Relaxed structures from a DFT study of interstitial H near the interface of Al2O3 on In-terminated InAs(001)

They can include metastable forms and reference structures, such as a clean host or a free molecule. Learned potentials proposed many of the starting structures, and made any amorphous part.

A periodic cell (Al62As40H3In48O104, charge +1), relaxed in r2SCAN:
257
Lattice="12.2171 0 0 0 12.2171 0 -0.1269 -0.2775 28.9809" pbc="T T T"
In 3.288 5.422 0.005
O 10.12 10.036 0.015
In 2.685 0.123 0.301
In 11.927 9.024 0.426
In 6.162 2.925 0.541
In 8.969 6.123 0.503
In 6.306 8.732 0.465
In 9.183 11.866 0.594
As 1.363 4.165 1.408
As 4.466 7.299 1.618
As 4.421 1.425 1.823
As 1.452 10.53 1.759
As 10.739 1.305 1.891
As 7.583 4.51 2.041
As 10.652 7.389 2.033
As 7.402 10.582 1.971
In 2.783 2.865 3.239
In 0.092 5.793 3.218
In 2.996 8.917 3.185
In 9.206 2.932 3.337
In 9.067 9.021 3.345
In 6.023 6.045 3.397
In 0.012 12.009 3.418
In 5.875 12.096 3.423
H 3.371 5.477 3.892
As 7.579 1.378 4.813
As 4.239 4.57 4.753
As 1.472 7.448 4.821
As 1.452 1.371 4.938
As 10.733 4.412 4.872
As 7.544 7.541 4.924
As 4.435 10.445 4.856
As 10.603 10.529 4.888
In 9.143 5.969 6.313
In 6.027 9.043 6.446
In 12.131 8.962 6.359
In 2.97 12.008 6.383
In 9.079 12.049 6.41
In 12.132 2.875 6.463
In 2.895 6.044 6.559
In 6.311 2.654 6.683
As 7.605 4.513 7.937
As 10.606 7.457 7.929
As 1.424 10.518 7.902
As 4.467 1.336 7.953
As 10.569 1.377 7.956
As 1.408 4.415 7.999
As 4.547 7.505 7.993
As 7.538 10.573 7.977
In 3.013 9.082 9.448
In 12.113 12.041 9.434
In 2.964 2.908 9.497
In 9.083 2.931 9.502
In 12.066 5.915 9.517
In 6.034 5.952 9.542
In 9.074 8.992 9.456
In 6.037 12.086 9.557
As 1.496 7.47 10.851
As 1.405 1.363 10.976
As 7.55 1.454 11.047
As 4.531 4.358 11.019
As 7.584 7.474 11.033
As 10.608 10.529 10.959
As 10.567 4.392 11.108
As 4.469 10.6 11.054
In 2.956 5.949 12.413
In 0.029 9.003 12.363
In 6.018 9.01 12.525
In 9.106 12.089 12.484
In 2.95 -0.04 12.584
In 12.103 2.802 12.594
In 9.096 5.992 12.65
In 6.018 2.9 12.68
As 4.381 7.5 13.925
As 10.836 7.508 13.91
As 7.488 10.665 13.945
As 1.442 4.427 13.977
As 1.401 10.57 13.985
As 10.647 1.22 14.195
As 4.45 1.389 14.234
As 7.46 4.534 14.214
In 9.203 9.155 15.169
In 8.778 2.596 15.386
In 3.186 3.297 15.544
In 0.007 5.946 15.534
In 2.923 9.138 15.54
H 8.229 7.709 15.624
In 5.729 6.006 15.662
In 11.999 11.676 15.744
In 5.884 11.883 15.734
O 7.196 1.337 16.009
O 4.733 10.091 16.118
O 10.995 9.901 16.266
O 4.006 5.019 16.524
O 10.874 5.114 16.738
O 6.388 7.556 16.929
O 1.385 6.718 16.988
O 3.777 7.708 17.135
O 1.183 0.072 17.226
Al 5.164 8.773 17.219
O 2.379 2.615 17.344
O 8.3 9.811 17.267
O 8.926 2.675 17.429
O 1.737 9.629 17.481
Al 3.029 6.112 17.601
O 9.738 7.728 17.59
Al 7.95 8.072 17.599
Al 9.786 5.949 17.735
Al 7.251 1.367 17.781
O 11.449 1.772 17.785
O 8.136 5.341 17.803
O 6.001 0.085 17.943
Al 0.919 1.681 17.932
Al 10.73 9.197 17.858
Al 1.318 8.075 18.133
O 8.65 0.468 18.448
Al 1.848 11.145 18.393
Al 8.663 10.961 18.532
Al 8.201 3.791 18.576
O 5.706 9.635 18.609
Al 9.975 1.759 18.714
O 6.71 2.8 18.738
O 10.425 10.672 18.802
O 11.99 8.463 18.919
O 3.418 11.479 18.926
Al 2.927 3.137 18.967
O 2.6 4.875 18.957
Al 5.095 11.245 19.002
O 2.427 7.355 19.299
O 7.563 7.711 19.324
O 5.506 5.139 19.437
O 10.007 5.887 19.478
O 1.584 2.126 19.595
O 9.194 3.052 19.864
Al 6.367 6.516 19.908
O 0.775 11.532 19.881
O 8.033 10.228 19.957
O 4.219 2.648 20.093
Al 5.784 3.551 20.056
Al 6.564 9.172 20.203
Al 11.183 11.522 20.157
O 10.606 0.948 20.309
O 0.226 6.191 20.335
Al 1.936 5.7 20.427
O 5.261 7.837 20.356
O 11.54 3.403 20.471
Al 11.125 5.05 20.53
Al 3.552 7.923 20.541
Al 11.634 7.833 20.573
Al 9.06 6.627 20.835
O 5.541 10.797 20.77
Al 0.824 2.802 21.035
O 9.891 8.172 20.957
O 2.97 9.43 21.234
O 7.458 6.087 21.253
Al 1.531 -0.052 21.415
Al 10.087 2.411 21.364
Al 8.924 9.747 21.434
O 3.088 6.523 21.501
O 10.604 10.545 21.529
O 3.288 0.095 21.624
Al 4.217 1.655 21.647
O 6.685 3.597 21.583
O 1.714 4.232 21.57
O 5.918 1.1 21.661
O 10.114 5.539 21.872
O 7.351 8.821 21.938
Al 4.082 10.662 21.929
O 0.301 8.287 21.97
O 0.826 1.409 22.103
Al 6.593 11.752 22.243
O 8.764 1.694 22.348
O 8.272 11.184 22.343
Al 1.66 9.346 22.516
O 0.843 10.943 22.469
Al 7.068 2.19 22.609
Al 7.084 5.162 22.722
O 3.824 2.714 22.942
O 10.985 2.991 22.925
O 5.277 5.186 22.999
Al 4.031 6.427 22.963
Al 11.42 10.776 23.102
O 4.824 7.938 23.168
O 5.359 10.95 23.177
Al 1.503 4.585 23.349
Al 8.98 0.219 23.439
O 0.133 5.623 23.405
Al 6.538 8.171 23.387
O 10.854 0.232 23.506
O 8.464 4.353 23.516
Al 12.072 1.71 23.645
Al 10.444 4.972 23.583
O 3.015 10.406 23.599
O 7.155 0.596 23.79
Al 0.019 7.437 23.79
O 1.795 8.234 23.847
Al 4.788 3.75 23.916
O 2.843 5.579 24.037
O 7.232 6.636 23.977
O 6.34 2.868 24.193
O 11.497 9.378 24.179
O 1.075 3.148 24.271
O 10.476 6.741 24.297
Al 4.259 11.333 24.447
O 8.945 11.356 24.939
O 6.585 9.097 24.969
O 4.496 0.708 25.064
Al 8.343 3.64 25.119
Al 2.693 9.179 25.062
O 0.655 0.899 25.226
Al 6.492 1.296 25.334
O 10.077 4.148 25.334
Al 7.503 10.487 25.529
O 4.51 4.533 25.553
Al 3.405 5.954 25.716
O 0.369 7.517 25.69
Al 7.343 6.424 25.768
O 3.586 7.752 25.778
O 4.225 10.167 25.776
O 8.178 2.023 25.901
Al 1.321 2.466 25.871
Al 12.008 9.274 25.896
Al 10.479 6.914 26.028
O 1.459 10.145 26.01
O 7.271 4.643 26.16
Al 5.222 8.446 26.169
O 6.466 11.754 26.224
O 11.408 10.919 26.406
Al 0.703 11.779 26.398
O 8.773 7.139 26.488
Al 9.731 11.195 26.526
Al 4.103 1.411 26.637
O 5.875 6.887 26.569
O 5.657 2.257 26.738
O 2.768 2.405 26.752
Al 5.681 4.065 26.769
Al 10.902 4.038 26.865
O 8.454 9.989 26.924
O 0.168 3.11 27.008
O 10.769 8.445 26.977
O 2.298 5.636 27.053
O 11.411 5.715 27.074
Al 5.125 10.994 27.105
Al 0.771 6.591 27.167
Al 8.744 1.789 27.594
O 4.051 -0.02 27.739
O 9.576 0.241 27.683
O 5.525 9.416 27.714
Al 9.111 8.588 27.76
O 0.967 0.345 27.988
O 10.049 2.922 27.954
H 9.086 5.048 28.006
O 5.038 4.258 28.406
O 0.99 7.56 28.554
O 7.579 1.503 28.846
In 11.927 2.02 28.786
O 8.035 7.74 28.936

A periodic cell (Al62As40H3In48O104, charge +1), relaxed in r2SCAN:
257
Lattice="12.2171 0 0 0 12.2171 0 -0.1269 -0.2775 28.9809" pbc="T T T"
O 10.118 10.038 0.018
In 2.701 0.223 0.296
In 11.933 9.03 0.4
In 8.948 6.132 0.527
In 6.307 8.73 0.47
In 6.173 2.966 0.564
In 9.189 11.866 0.604
As 1.403 4.135 1.399
As 4.445 7.308 1.617
As 1.428 10.618 1.683
As 10.721 1.332 1.894
As 4.426 1.489 1.857
As 10.659 7.41 2.028
As 7.398 10.586 1.971
As 7.545 4.563 2.09
In 3.025 9.059 3.049
In 0.039 5.696 3.131
In 9.153 2.926 3.348
In 2.847 2.979 3.316
In 9.068 9.032 3.354
In 0.014 12.045 3.413
In 5.904 12.134 3.425
In 5.924 6.054 3.46
As 1.324 7.616 4.544
As 4.434 10.468 4.838
As 1.492 1.383 4.92
As 7.572 1.391 4.853
As 4.437 4.416 4.907
As 10.717 4.403 4.872
As 7.548 7.529 4.91
As 10.612 10.548 4.887
H 2.456 7.042 5.405
In 9.114 5.947 6.339
In 12.129 2.835 6.424
In 6.054 2.889 6.398
In 6.043 9.048 6.405
In 12.116 9.002 6.395
In 3.002 12.04 6.406
In 9.064 12.064 6.408
In 3.233 5.657 6.839
As 4.531 1.35 7.931
As 7.581 4.446 7.897
As 10.617 7.44 7.919
As 1.457 10.517 7.901
As 10.58 1.363 7.956
As 1.367 4.343 8.049
As 4.6 7.524 8.027
As 7.542 10.559 7.97
In 9.084 8.984 9.446
In 12.123 12.028 9.431
In 2.99 2.821 9.509
In 9.065 2.921 9.467
In 6.117 5.924 9.543
In 12.065 5.925 9.544
In 3.015 9.075 9.471
In 6.049 12.098 9.532
As 1.51 7.458 10.867
As 1.408 1.33 10.998
As 7.564 1.444 11.043
As 4.544 4.348 10.992
As 7.614 7.472 11.046
As 10.616 10.518 10.954
As 4.495 10.597 11.046
As 10.562 4.368 11.093
In 2.984 5.927 12.412
In 0.035 8.998 12.368
In 6.029 9.003 12.524
In 9.115 12.083 12.479
In 2.97 -0.066 12.591
In 12.107 2.798 12.592
In 6.025 2.895 12.665
In 9.118 5.974 12.652
As 4.397 7.489 13.925
As 10.847 7.5 13.914
As 7.5 10.659 13.944
As 1.454 4.418 13.973
As 1.41 10.557 13.99
As 10.657 1.212 14.192
As 4.464 1.384 14.229
As 7.468 4.525 14.208
In 9.213 9.15 15.169
In 8.785 2.587 15.38
In 3.197 3.289 15.542
In 0.023 5.94 15.531
In 2.934 9.126 15.54
H 8.237 7.705 15.626
In 5.744 5.998 15.664
In 12.009 11.674 15.744
In 5.894 11.877 15.731
O 7.205 1.33 16.007
O 4.744 10.085 16.114
O 11.004 9.9 16.264
O 4.015 5.015 16.521
O 10.893 5.111 16.741
O 6.397 7.55 16.933
O 1.397 6.718 16.985
O 3.788 7.705 17.135
O 1.193 0.072 17.225
Al 5.176 8.77 17.219
O 2.387 2.614 17.343
O 8.312 9.806 17.267
O 8.934 2.673 17.423
O 1.747 9.628 17.481
Al 3.039 6.109 17.597
O 9.75 7.725 17.587
Al 7.962 8.066 17.598
Al 9.799 5.946 17.73
Al 7.258 1.366 17.778
O 11.457 1.77 17.782
O 8.148 5.341 17.793
O 6.008 0.084 17.941
Al 0.928 1.681 17.931
Al 10.737 9.198 17.856
Al 1.325 8.075 18.132
O 8.658 0.467 18.447
Al 1.857 11.144 18.392
Al 8.671 10.96 18.53
Al 8.21 3.791 18.567
O 5.716 9.635 18.608
Al 9.982 1.759 18.709
O 6.718 2.801 18.732
O 10.433 10.673 18.799
O 11.998 8.465 18.918
O 3.427 11.478 18.927
Al 2.934 3.139 18.965
O 2.608 4.877 18.955
Al 5.103 11.245 19.001
O 2.433 7.358 19.3
O 7.576 7.709 19.325
O 5.516 5.141 19.431
O 10.013 5.887 19.474
O 1.591 2.129 19.594
O 9.2 3.052 19.858
Al 6.374 6.518 19.907
O 0.784 11.535 19.88
O 8.04 10.23 19.956
O 4.228 2.65 20.09
Al 5.793 3.554 20.051
Al 6.573 9.174 20.203
Al 11.191 11.525 20.153
O 10.615 0.951 20.306
O 0.233 6.195 20.334
Al 1.943 5.705 20.424
O 5.269 7.839 20.354
O 11.547 3.408 20.466
Al 11.131 5.055 20.529
Al 3.559 7.928 20.539
Al 11.642 7.837 20.573
Al 9.065 6.634 20.827
O 5.549 10.798 20.77
Al 0.83 2.808 21.033
O 9.898 8.177 20.953
O 2.978 9.433 21.235
O 7.465 6.091 21.251
Al 1.539 -0.048 21.413
Al 10.095 2.414 21.359
Al 8.932 9.751 21.433
O 3.096 6.527 21.498
O 10.612 10.55 21.527
O 3.296 0.098 21.623
Al 4.225 1.659 21.644
O 6.695 3.601 21.577
O 1.719 4.238 21.569
O 5.926 1.102 21.657
O 10.121 5.549 21.869
O 7.359 8.825 21.938
Al 4.09 10.666 21.929
O 0.307 8.292 21.971
O 0.835 1.414 22.102
Al 6.601 11.755 22.24
O 8.772 1.699 22.345
O 8.28 11.188 22.343
Al 1.667 9.351 22.515
O 0.851 10.948 22.469
Al 7.075 2.193 22.602
Al 7.093 5.166 22.719
O 3.833 2.719 22.938
O 10.994 2.995 22.919
O 5.286 5.19 22.992
Al 4.04 6.431 22.958
Al 11.426 10.783 23.099
O 4.83 7.943 23.166
O 5.367 10.953 23.176
Al 1.508 4.592 23.348
Al 8.987 0.225 23.438
O 0.138 5.63 23.406
Al 6.544 8.177 23.387
O 10.86 0.237 23.503
O 8.474 4.362 23.513
Al 12.079 1.717 23.642
Al 10.449 4.983 23.58
O 3.023 10.411 23.6
O 7.162 0.601 23.786
Al 0.023 7.445 23.788
O 1.798 8.242 23.85
Al 4.798 3.755 23.91
O 2.85 5.587 24.032
O 7.238 6.641 23.977
O 6.351 2.876 24.185
O 11.498 9.387 24.179
O 1.081 3.157 24.273
O 10.481 6.751 24.296
Al 4.268 11.339 24.447
O 8.95 11.367 24.94
O 6.589 9.104 24.969
O 4.504 0.716 25.058
Al 8.351 3.647 25.114
Al 2.698 9.188 25.062
O 0.658 0.908 25.221
Al 6.5 1.305 25.328
O 10.086 4.155 25.329
O 4.52 4.544 25.546
Al 7.508 10.494 25.527
Al 3.412 5.962 25.708
O 0.369 7.525 25.691
Al 7.351 6.432 25.767
O 3.593 7.761 25.777
O 4.229 10.178 25.781
O 8.186 2.028 25.894
Al 1.326 2.472 25.873
Al 12.011 9.285 25.894
Al 10.488 6.923 26.028
O 1.46 10.154 26.007
O 7.282 4.651 26.157
Al 5.228 8.454 26.172
O 6.471 11.761 26.223
O 11.41 10.929 26.412
Al 0.707 11.788 26.392
O 8.782 7.146 26.488
Al 9.732 11.206 26.529
Al 4.117 1.424 26.629
O 5.884 6.895 26.57
O 5.665 2.272 26.724
O 2.775 2.411 26.751
Al 5.689 4.076 26.765
Al 10.91 4.045 26.86
O 8.459 9.993 26.92
O 0.177 3.119 27.013
O 2.302 5.64 27.041
O 10.778 8.452 26.986
O 11.415 5.721 27.073
Al 5.131 11.003 27.111
Al 0.776 6.595 27.163
Al 8.737 1.8 27.592
O 4.068 0.002 27.741
O 9.566 0.248 27.69
O 5.526 9.422 27.721
Al 9.111 8.592 27.76
O 10.051 2.928 27.941
O 0.969 0.373 27.971
H 9.091 5.049 28.038
O 5.04 4.277 28.399
O 1.003 7.553 28.557
O 7.574 1.542 28.846
In 11.908 2.007 28.773
O 8.032 7.744 28.931
In 3.163 5.159 28.971

A periodic cell (Al62As40H3In48O104, net moment 1 μB), relaxed in r2SCAN:
257
Lattice="12.2171 0 0 0 12.2171 0 -0.1269 -0.2775 28.9809" pbc="T T T"
In 2.693 0.181 0.333
In 6.322 8.769 0.536
In 11.942 9.069 0.48
In 6.225 2.911 0.592
In 8.966 6.186 0.594
In 9.184 11.9 0.677
As 4.449 7.321 1.62
As 1.51 4.6 1.838
As 1.478 10.574 1.788
As 10.786 1.387 1.923
As 4.372 1.543 1.875
As 7.378 10.646 2.027
As 7.562 4.562 2.092
As 10.613 7.507 2.119
H 2.382 5.726 2.384
In 3.048 8.966 3.223
In 9.155 2.978 3.405
In 5.851 -0.027 3.468
In 2.907 3.059 3.473
In 12.096 5.946 3.549
In 5.911 6.059 3.461
In 9.027 9.105 3.453
In 0.059 12.053 3.458
As 7.556 1.434 4.882
As 1.505 7.541 4.897
As 4.429 10.523 4.914
As 10.626 10.601 4.943
As 1.479 1.431 4.981
As 4.472 4.502 5.019
As 7.503 7.56 4.955
As 10.602 4.415 5.053
In 12.16 9.034 6.434
In 9.064 12.118 6.444
In 12.15 2.899 6.53
In 6.056 2.955 6.458
In 2.959 6.048 6.522
In 9.025 6.01 6.454
In 6.017 9.086 6.479
In 2.978 12.084 6.47
As 4.53 1.396 7.968
As 10.571 1.407 8.009
As 1.439 4.467 8.013
As 7.544 4.483 8.005
As 4.541 7.54 8.023
As 10.605 7.501 7.957
As 1.435 10.578 7.976
As 7.548 10.604 8.004
In 2.986 2.918 9.485
In 9.063 2.96 9.519
In 12.068 5.941 9.522
In 9.075 9.025 9.483
In 3.022 9.109 9.48
In 12.106 12.079 9.488
In 6.041 -0.082 9.555
In 6.026 5.974 9.561
As 1.492 7.494 10.872
As 1.417 1.404 11
As 4.518 4.383 11.046
As 10.603 10.554 11.001
As 7.555 1.473 11.081
As 10.571 4.411 11.118
As 7.582 7.497 11.053
As 4.489 10.633 11.07
In 2.941 5.964 12.425
In 0.028 9.022 12.381
In 9.102 -0.103 12.511
In 6.019 9.032 12.53
In 2.959 -0.018 12.583
In 12.102 2.827 12.603
In 9.097 6.006 12.647
In 6.015 2.925 12.685
As 4.381 7.514 13.929
As 10.838 7.514 13.924
As 1.441 4.437 13.998
As 1.411 10.591 13.991
As 7.493 10.671 13.966
As 10.656 1.239 14.215
As 4.46 1.399 14.246
As 7.465 4.55 14.226
In 9.215 9.164 15.169
In 8.781 2.611 15.394
In 3.19 3.298 15.543
In 0.002 5.948 15.542
In 2.932 9.149 15.53
In 5.72 6.012 15.651
H 8.238 7.721 15.661
In 12.005 11.683 15.742
In 5.889 11.888 15.735
O 7.207 1.341 16.021
O 4.733 10.098 16.139
O 11.007 9.905 16.274
O 4.01 5.016 16.533
O 10.87 5.108 16.747
O 6.384 7.547 16.942
O 1.385 6.707 17
O 3.774 7.706 17.148
O 1.193 0.068 17.235
Al 5.163 8.768 17.225
O 2.387 2.61 17.347
O 8.309 9.814 17.274
O 8.941 2.675 17.442
O 1.749 9.627 17.489
Al 3.032 6.105 17.603
O 9.749 7.726 17.601
Al 7.958 8.072 17.582
Al 9.791 5.949 17.746
Al 7.263 1.362 17.787
O 11.463 1.772 17.798
O 8.141 5.341 17.842
Al 0.932 1.677 17.935
Al 10.742 9.194 17.858
O 6.015 0.081 17.956
Al 1.334 8.072 18.133
Al 1.862 11.142 18.396
O 8.664 0.465 18.458
Al 8.674 10.957 18.538
Al 8.213 3.782 18.59
O 5.713 9.628 18.616
Al 9.987 1.756 18.719
O 6.722 2.793 18.743
O 10.435 10.666 18.806
O 12.003 8.457 18.919
O 3.429 11.477 18.939
Al 2.937 3.128 18.967
O 2.608 4.864 18.964
Al 5.106 11.238 19.006
O 2.433 7.345 19.305
O 7.577 7.716 19.316
O 5.507 5.133 19.44
O 10.034 5.889 19.485
O 1.6 2.113 19.6
O 9.205 3.043 19.879
Al 6.39 6.506 19.885
O 0.788 11.522 19.889
O 8.044 10.229 19.968
O 4.23 2.634 20.09
Al 5.788 3.545 20.052
Al 6.581 9.159 20.199
Al 11.197 11.514 20.156
O 10.619 0.939 20.316
O 0.242 6.178 20.341
Al 1.949 5.689 20.431
O 5.28 7.821 20.355
O 11.556 3.39 20.467
Al 11.143 5.036 20.53
Al 3.57 7.909 20.532
Al 11.646 7.819 20.566
Al 9.08 6.614 20.842
O 5.557 10.782 20.776
Al 0.837 2.789 21.038
O 9.905 8.161 20.965
O 7.477 6.069 21.236
O 2.986 9.413 21.23
Al 1.548 -0.068 21.419
Al 10.101 2.397 21.369
Al 8.94 9.733 21.437
O 3.109 6.511 21.496
O 10.619 10.536 21.526
O 3.303 0.076 21.632
Al 4.229 1.638 21.642
O 6.699 3.583 21.571
O 1.721 4.22 21.578
O 5.929 1.079 21.652
O 10.133 5.523 21.874
O 7.367 8.806 21.937
Al 4.098 10.641 21.931
O 0.313 8.274 21.963
O 0.851 1.397 22.109
Al 6.608 11.729 22.243
O 8.779 1.677 22.358
O 8.292 11.158 22.367
Al 1.676 9.323 22.512
O 0.863 10.926 22.476
Al 7.077 2.173 22.593
Al 7.103 5.146 22.709
O 3.821 2.704 22.927
O 11.011 2.969 22.918
O 5.298 5.172 22.989
Al 4.055 6.414 22.952
Al 11.435 10.76 23.097
O 4.844 7.926 23.171
O 5.373 10.929 23.18
Al 1.513 4.566 23.36
O 0.144 5.608 23.406
Al 6.559 8.162 23.392
Al 8.994 0.205 23.453
O 10.871 0.216 23.508
O 8.48 4.325 23.497
Al 12.094 1.692 23.646
Al 10.47 4.961 23.583
O 3.035 10.37 23.595
O 7.156 0.568 23.776
Al 0.023 7.423 23.783
O 1.812 8.196 23.834
Al 4.787 3.74 23.901
O 2.873 5.548 24.016
O 7.258 6.62 23.961
O 6.328 2.841 24.162
O 11.504 9.354 24.161
O 1.071 3.147 24.311
O 10.473 6.72 24.292
Al 4.271 11.302 24.452
Al 2.72 9.135 25.045
O 6.617 9.088 24.976
O 8.963 11.378 24.977
O 4.465 0.687 25.053
Al 8.386 3.614 25.096
O 0.699 0.869 25.204
Al 6.466 1.274 25.294
O 10.111 4.118 25.316
Al 7.516 10.493 25.538
O 4.533 4.51 25.551
Al 3.417 5.931 25.696
O 0.35 7.499 25.671
Al 7.367 6.407 25.753
O 3.612 7.726 25.77
O 4.236 10.141 25.784
O 8.167 1.985 25.851
Al 1.31 2.44 25.905
Al 12.011 9.248 25.884
Al 10.482 6.91 26.026
O 1.478 10.092 25.97
O 7.322 4.62 26.126
Al 5.247 8.425 26.186
O 6.449 11.744 26.207
Al 0.762 11.716 26.332
O 11.437 10.911 26.362
O 5.893 6.857 26.542
O 8.775 7.142 26.485
Al 4.103 1.398 26.636
Al 9.768 11.189 26.562
O 5.666 2.225 26.691
Al 5.744 4.026 26.731
O 2.766 2.397 26.778
Al 10.887 4.025 26.882
O 10.749 8.457 26.948
O 0.08 2.967 27.045
O 2.264 5.612 26.98
O 8.45 10.035 26.959
O 11.426 5.691 27.057
Al 5.127 10.976 27.119
Al 0.773 6.593 27.158
Al 8.669 1.771 27.548
O 4.056 -0.027 27.748
O 9.738 0.325 27.676
O 5.546 9.4 27.728
Al 9.116 8.611 27.762
O 0.978 0.251 27.931
O 9.909 2.958 27.905
H 9.189 5.154 28.095
O 5.212 4.224 28.386
In 11.566 1.586 28.496
O 0.949 7.631 28.497
O 7.561 1.378 28.818
In 3.273 5.049 28.875
O 8.047 7.792 28.946
O 10.035 9.846 28.946
